Simulation summary

At the hybrid DFT (HSE06) level, Sc3 Si2 (P4/mbm, #127) shows an electronic DOS in a window of about ±0.4 eV centered on the Fermi energy of 0.614 states/eV per atom.
At the DFT (r2SCAN) level, a neutral vacant germanium site in ordered Ge0.75Si0.25 (R-3, #148) (supercell size: 64 atoms) shows an electronic DOS in a window of about ±0.4 eV centered on the Fermi energy of 0.145 states/eV per atom.
At the hybrid DFT (HSE06) level, Pd1 Pt1 Ta8 (P-1, #2) shows an electronic DOS in a window of about ±0.4 eV centered on the Fermi energy of 0.636 states/eV per atom, an ω_max(Γ) of the simulation cell of 191.8 cm^-1 and a Ta4Pt–Ta4Pd mixing energy (I4/m endmembers as reference) of -1.731 meV/atom.
According to DFT (r2SCAN), Pd2 Sc1 Ti1 (P4/mmm, #123) has an electronic DOS in a window of about ±0.4 eV centered on the Fermi energy of 1.034 states/eV per atom.
At the DFT (PBEsol) level, a neutral vacant niobium site (site 1 of 2) in Hf1 Nb2 O8 Ti1 (Pmm2, #25) (supercell size: 24 atoms) shows an electronic DOS in a window of about ±0.4 eV centered on the Fermi energy of 0.483 states/eV per atom.
At the rev-vdW-DF2 level, Mg3Y4Ir (P4/mmm) shows an electronic DOS in a window of about ±0.4 eV centered on the Fermi energy of 0.828 states/eV per atom.
According to hybrid DFT (HSE06), an arsenic-for-selenium substitution (site 2 of 3) in ordered PtSe1.2Te0.8 (P-1, #2) (site fraction 1/12) has an electronic DOS in a window of about ±0.4 eV centered on the Fermi energy of 0.180 states/eV per atom.
At the WC level, an oxygen-for-nitrogen substitution in Hf2 In1 N1 (R-3m, #166) (site fraction 1/7) shows an electronic DOS in a window of about ±0.4 eV centered on the Fermi energy of 0.381 states/eV per atom.
At the r2SCAN+rVV10 level, an iron-for-aluminum substitution (3-fold site) in D011 nickel trialuminide (site fraction 1/24) shows an electronic DOS in a window of about ±0.4 eV centered on the Fermi energy of 0.316 states/eV per atom, a spin polarisation near the Fermi level of -6.88 %, a total magnetic moment per cell of 2.653 μ_B and a highest spin magnetic moment among all atomic sites of 2.704 μ_B.
According to rev-vdW-DF2, Ta2 Te6 W1 (C2/m, #12) has an electronic DOS in a window of about ±0.4 eV centered on the Fermi energy of 0.354 states/eV per atom.
At the BEEF-vdW level, Fe5 Ni6 Si1 (C2/m, #12) shows an electronic DOS in a window of about ±0.4 eV centered on the Fermi energy of 0.775 states/eV per atom, a spin polarisation near the Fermi level of -39.20 % and a highest spin magnetic moment among all atomic sites of 2.505 μ_B.
According to DFT (r2SCAN), a neutral vacant indium site (3-fold site) in indium(I) sulfide (In2S) (R-3m, #166) (supercell size: 24 atoms) has an electronic DOS in a window of about ±0.4 eV centered on the Fermi energy of 0.300 states/eV per atom.
At the DFT (r2SCAN) level, Al3 Pt2 (P-3m1, #164) shows an electronic DOS in a window of about ±0.4 eV centered on the Fermi energy of 0.172 states/eV per atom.
At the r2SCAN+rVV10 level, Mg substituting for Ti in ZrTi2Ni9 (C2/m) (1 in 6) shows an electronic DOS in a window of about ±0.4 eV centered on the Fermi energy of 0.723 states/eV per atom.
According to DFT (PBEsol), a gallium-for-zinc substitution (site 1 of 2) in La4 Si5 Zn3 (P-6m2, #187) (site fraction 1/9) has an electronic DOS in a window of about ±0.4 eV centered on the Fermi energy of 0.444 states/eV per atom.
At the DFT (PBEsol) level, a beryllium-for-copper substitution (4-fold site) in Cu4 O3 (I4_1/amd, #141) (6.25% Be-doped) (remark: doubtful: the cells may be in different spin or electronic states, so their differences needn't come from the stated change) shows an electronic DOS in a window of about ±0.4 eV centered on the Fermi energy of 0.357 states/eV per atom, a spin polarisation near the Fermi level of -8.52 %, a total magnetic moment per cell of 1.264 μ_B and a highest spin magnetic moment among all atomic sites of 0.427 μ_B.
According to DFT (PBEsol), Ga substituting for Mo in A15 Mo3Sn (Pm-3n) (1 in 24) has an electronic DOS in a window of about ±0.4 eV centered on the Fermi energy of 0.590 states/eV per atom.
At the hybrid DFT (HSE06) level, Si substituting for C (next to 3 Ta and 3 V) in HfTaVC2 (R3m) (1 in 14) (remark: doubtful: the average over energy may be far from the value at the Fermi level itself, and can even change the other way) shows an electronic DOS in a window of about ±0.4 eV centered on the Fermi energy of 0.363 states/eV per atom.
According to hybrid DFT (HSE06), a copper-for-zinc substitution (10-fold site) in La1 Ni4 Zn8 (C2/m, #12) (site fraction 1/16) has an electronic DOS in a window of about ±0.4 eV centered on the Fermi energy of 0.426 states/eV per atom.
At the DFT (r2SCAN) level, Sb substituting for Sn (site 3 of 3) in Sn3Ge4 (P-1) (1 in 12) shows an electronic DOS in a window of about ±0.4 eV centered on the Fermi energy of 0.151 states/eV per atom.
At the HSE12s level, a zinc-for-germanium substitution in Ge3 Y5 (P6_3/mcm, #193) (site fraction 1/12) shows an electronic DOS in a window of about ±0.4 eV centered on the Fermi energy of 0.488 states/eV per atom.
At the DFT (r2SCAN) level, a sodium-for-calcium substitution in Ba3 Ca1 Sr3 (P6_3/m, #176) (25% Na-doped) shows an electronic DOS in a window of about ±0.4 eV centered on the Fermi energy of 1.442 states/eV per atom.
At the mTASK level, Au1 Ho1 Ni4 (F-43m, #216) (remark: doubtful: the run may have ended in a false, metastable or unconverged electronic or spin state) shows an electronic DOS in a window of about ±0.4 eV centered on the Fermi energy of 1.442 states/eV per atom, a spin polarisation near the Fermi level of -60.21 % and a highest spin magnetic moment among all atomic sites of 3.768 μ_B.
According to DFT (PBEsol), C1 N3 Zr4 (P4/mmm, #123) has an electronic DOS in a window of about ±0.4 eV centered on the Fermi energy of 0.294 states/eV per atom.
According to hybrid DFT (HSE06), a niobium-for-hafnium substitution (3-fold site) in C2 Hf3 Si1 (P6_3/mmc, #194) (site fraction 1/18) has an electronic DOS in a window of about ±0.4 eV centered on the Fermi energy of 0.240 states/eV per atom.
According to vdW-DF-cx, Al4 Ca1 Mg1 (F-43m, #216) has an electronic DOS in a window of about ±0.4 eV centered on the Fermi energy of 0.534 states/eV per atom.
According to DFT (PBEsol), a platinum-for-palladium substitution (next to 3 Al and 8 Mg) in Al1 Ga1 Mg4 Pd2 (P-6m2, #187) (site fraction 1/8) (remark: doubtful) has an electronic DOS in a window of about ±0.4 eV centered on the Fermi energy of 0.276 states/eV per atom.
At the TM level, B1 Ca1 N1 Ru1 (P4/nmm, #129) shows an electronic DOS in a window of about ±0.4 eV centered on the Fermi energy of 0.508 states/eV per atom.
At the DFT (r2SCAN) level, a tungsten-for-molybdenum substitution (site 2 of 6) in C3 Mo6 N5 Nb2 (P3m1, #156) (16.7% W-doped) shows an electronic DOS in a window of about ±0.4 eV centered on the Fermi energy of 0.308 states/eV per atom.
According to DFT (r2SCAN), C5 Hf6 N3 Ta2 (Pm, #6) has an electronic DOS in a window of about ±0.4 eV centered on the Fermi energy of 0.257 states/eV per atom.
According to hybrid DFT (HSE06), La2Ni3Zn5 (P-4m2) has an electronic DOS in a window of about ±0.4 eV centered on the Fermi energy of 0.442 states/eV per atom.
According to DFT-LDA, Zr5C3N2 (C2/m) has an electronic DOS in a window of about ±0.4 eV centered on the Fermi energy of 0.243 states/eV per atom.